Crystal & Space group & Case & Functional & Remark & Result \\
\hline
Si & Fd-3m & interstitial As at the 30° Shockley partial, Burgers vector 1/6⟨112⟩, line along ⟨110⟩, glide plane (111), core structure: glide set, with its core atoms paired along the line, one defect per 15.4 Å of line & HSE06 on r²SCAN geometries & the same calculation in r2SCAN missed its lab check & defect–dislocation binding energy for q = 0, positive for attraction 2.07 eV; defect–dislocation binding energy for q = -1, positive for attraction 2.17 eV \\
silicon carbide & F-43m & interstitial aluminum at the 90° Shockley partial with an carbon core, Burgers vector 1/6⟨112⟩, line along ⟨110⟩, glide plane (111), core structure: glide set, with the double-period reconstruction, one defect per 12.3 Å of line & dielectric-dependent r²SCAN hybrid on r²SCAN geometries & the same calculation in r2SCAN missed its lab check in Si & defect–dislocation interaction energy at E$_{F}$ = E$_{g}$/2 above the VBM, attraction counted as positive, charge +1 at the core and +3 in bulk 2.71 eV \\
gallium arsenide & F-43m & Ga substituting for As at the As-core Lomer edge dislocation, Burgers vector 1/2⟨110⟩, line along ⟨110⟩, glide plane (001), core structure: 5/7 ring, one defect per 16.0 Å of line & r2SCAN meta-GGA & this method missed its lab check in Si; may be much too strong, as the cell's other dislocations add to the shear; the clean dislocation would itself be charged; includes the potential of a charged line, which depends on the cell; the crystal between the cell's cores is strongly sheared & dislocation binding energy (positive = attractive), E$_{F}$ at 47% of the gap above the VBM, charge -2 at the core and -1 in the bulk 1.43 eV \\